vdW-DF3-opt2 run on Ba5Sr2, (11-20) film, about 10 Å thick ({110} on the underlying cubic axes), with La for the outermost Ba finished: density of states within about 0.2 eV of the Fermi level = 1.698 states/eV per atom
r²SCAN run on MgSc6Ir5 in Immm, (001) surface, 13.7 Å film finished: density of states within about 0.2 eV of the Fermi level = 0.595 states/eV per atom
PBEsol run on Mg₃Ru in I4/mmm, No. 139, (100) surface, film thickness 6.1 Å (remark: doubtful: the cell's symmetry or starting geometry may have kept it from a lower structure) finished: density of states within about 0.2 eV of the Fermi level = 0.905 states/eV per atom
v2-sregTM run on CaPt₂GaSn in P4/nmm, No. 129 finished: density of states within about 0.2 eV of the Fermi level = 0.559 states/eV per atom